Task: estimate the WC result for TaFe (Pm-3m, No. 221) (moments at tetrahedral angles) (remark: doubtful).
Answer: total energy with respect to the ferromagnetically initialised state 65.74 meV per Fe atom

Q: What does r²SCAN give for HfFe4Pt (F-43m, No. 216) (collinear uudd ordering) (remark: doubtful)?
A: The total energy with respect to the ferromagnetically initialised state is 406.1 meV per Fe atom.

Task: estimate the PBEsol result for Pt2FeNi2Si2 (C2/m, No. 12) (spin spiral, turn angle 120°) (remark: doubtful).
Answer: total energy with respect to the ferromagnetically initialised state 20.75 meV per Fe atom

Task: estimate the PBEsol result for LiFeO2 (I41/amd) (spins 90° spiral) (remark: doubtful).
Answer: total energy with respect to the ferromagnetically initialised state 31.81 meV per Fe atom

Task: estimate the HISS result for LuFeNO (P4/mmm) (spins up-up-down-down) (remark: doubtful: the cells may be in different spin or electronic states, so their differences needn't come from the stated change).
Answer: total energy with respect to the ferromagnetically initialised state 180.1 meV per Fe atom

Q: What does r²SCAN give for Sr2FeO4 (I4/mmm, No. 139) (collinear uudd ordering) (remark: doubtful)?
A: The total energy with respect to the ferromagnetically initialised state is 33.77 meV per Fe atom.

Q: What does HSE06 give for Ba2Fe2O5 (P4/mmm) (spins up-up-down-down) (remark: doubtful)?
A: The total energy with respect to the ferromagnetically initialised state is -118.3 meV per Fe atom.

Q: What does HSE06 give for CaFeTeO6 (P312, No. 149) (spin spiral, turn angle 120°) (remark: doubtful)?
A: The total energy with respect to the ferromagnetically initialised state is 0.937 meV per Fe atom.

Task: estimate the PBEsol result for Fe6Al2O (Fm-3m, No. 225) (120° magnetic order) (remark: doubtful).
Answer: total energy with respect to the ferromagnetically initialised state 37.76 meV per Fe atom

Task: estimate the PBEsol result for FeBi2 (I4/mcm) (spins 90° spiral) (remark: doubtful).
Answer: total energy with respect to the ferromagnetically initialised state 120.8 meV per Fe atom

Q: What does mBEEF give for MoFeGa (Imm2) (spins up-up-down) (remark: doubtful: it includes the strain energy of another functional's geometry)?
A: The total energy with respect to the ferromagnetically initialised state is -90.74 meV per Fe atom.

Task: estimate the AM05 result for TiFe2In (P4/mmm, No. 123) (↑↓↑↓ spin order) (remark: doubtful: it includes the strain energy of another functional's geometry).
Answer: total energy with respect to the ferromagnetically initialised state 7.235 meV per Fe atom

Q: What does LDA give for Na2Fe2OSe2 (I4/mmm, No. 139) (spin spiral, turn angle 90°) (remark: doubtful)?
A: The total energy with respect to the ferromagnetically initialised state is -2.931 meV per Fe atom.

Task: estimate the r²SCAN result for ScFe6Ge4 (R-3m, No. 166) (120° magnetic order) (remark: doubtful).
Answer: total energy with respect to the ferromagnetically initialised state 360.0 meV per Fe atom

Task: estimate the HISS result for SrMoFeP2 (I-4m2, No. 119) (↑↑↓ spin order) (remark: doubtful).
Answer: total energy with respect to the ferromagnetically initialised state 15.05 meV per Fe atom

Task: estimate the r²SCAN result for Fe3Ge (Pm-3m) (spins up-up-down) (remark: doubtful).
Answer: total energy with respect to the ferromagnetically initialised state 276.7 meV per Fe atom

Q: What does r²SCAN give for FeNiAs (P-62m) (spins up-up-down) (remark: doubtful)?
A: The total energy with respect to the ferromagnetically initialised state is -30.44 meV per Fe atom.

Task: estimate the r²SCAN result for NbFeIrNi (Pmmm, No. 47) (↑↑↓ spin order) (remark: doubtful).
Answer: total energy with respect to the ferromagnetically initialised state 91.31 meV per Fe atom

Task: estimate the AM05 result for Fe (Fm-3m) (spins tetrahedral) (remark: doubtful: it includes the strain energy of another functional's geometry).
Answer: total energy with respect to the ferromagnetically initialised state -16.77 meV per Fe atom

Task: estimate the LDA result for iron monoboride (FeB) (Pnma, No. 62) (collinear uudd ordering) (remark: doubtful).
Answer: total energy with respect to the ferromagnetically initialised state 77.14 meV per Fe atom